DFT results

RaSrO2 (radium strontium oxide) [R-3m]; r²SCAN; mean atomic volume 20.2 Å³ per atom
ordered Rb0.5K0.5AuSe0.75S0.25 [Imm2]; GGA-PBEsol; directional harmonic mean hole mass ⟨1/m_h*⟩⁻¹ 0.759 m_e; highest Gamma-point phonon wavenumber of the calculated cell 328.5 cm^-1; ΔH_mix relative to RbKAu2S2 (Amm2) and RbKAu2Se2 (Amm2) 2.522 meV/atom
ordered MnS0.25Se0.75 [Cm]; GGA-PBEsol (remark: not the ground state); calculated bandgap 0.00 eV
TiMo3S4Te4 [P3m1], [11-20] axis strained uniaxially by +1%; OFR2; D(E) averaged from about 0.4 eV below to about 0.4 eV above E_F 0.342 states/eV per atom
CsNa2LaCl6 (cesium sodium lanthanum chloride) [R3]; HISS; average electron effective mass 0.49 m_e
PtBiTe (platinum bismuth telluride) [Pmn21], [001] axis strained uniaxially by +1.6%; PET-OMAD-S (machine-learned potential) (remark: without LO-TO splitting); top zone-centre optical mode 158 cm^-1
ordered Cd0.6Hg0.4S0.8Te0.2 [Imm2], external pressure of 1 GPa; GGA-PBEsol (remark: without LO-TO splitting); top zone-centre optical mode 277 cm^-1
Mo-Sn compound Mo3Sn [P4/mmm]; GGA-PBEsol; mean atomic volume 16.3 Å³ per atom